First-principles data

PET-OMAD-S (machine-learned potential) gives HfWC (P3m1) a frequency of the lowest Γ-point optical mode (negative values denote imaginary frequencies) of 113.3 cm⁻¹.
PET-OMat-S (machine-learned potential) predicts that In2CoNiBi2 (R3m) has a frequency of the lowest Γ-point optical mode (negative values denote imaginary frequencies) of 61.67 cm⁻¹.
SevenNet-l3i5 (machine-learned potential) predicts that NaLi2F3 (Immm) has a frequency of the lowest Γ-point optical mode (negative values denote imaginary frequencies) of -39.31 cm⁻¹.
SevenNet-l3i5+D3(BJ) (machine-learned potential) predicts that ordered Hf0.5Ti0.5I4 (P2) has a frequency of the lowest Γ-point optical mode (negative values denote imaginary frequencies) of 26.23 cm⁻¹.
When unstrained K3NaCr2O8 (P-3m1) is measured, the refractive index is 1.728 (at 589 nm, middle principal value). PBE predicts that trigonal K3NaCr2O8 (-1% uniaxial strain along [0001]) has a frequency of the lowest Γ-point optical mode (negative values denote imaginary frequencies) of 30.38 cm⁻¹, an ε∞ (isotropic average) of 2.733, an orientationally averaged refractive index in the long-wavelength limit of 1.653 and a linear birefringence (e-ray index minus o-ray index) of 0.014.
PBEsol+D3(BJ) gives CaBe2CS (P3m1) (+3.6% biaxial strain in the (0001) plane) (remark: doubtful) a frequency of the lowest Γ-point optical mode (negative values denote imaginary frequencies) of 185.3 cm⁻¹.
rigid-ion Morse (force field) gives BaCaSn2O6 (P4/mmm) a frequency of the lowest Γ-point optical mode (negative values denote imaginary frequencies) of -42.28 cm⁻¹.
PBE predicts that BC2N (Pmm2) (+1.5% uniaxial strain along [010]) has a frequency of the lowest Γ-point optical mode (negative values denote imaginary frequencies) of 645.1 cm⁻¹ and an ε∞ (isotropic average) of 5.861.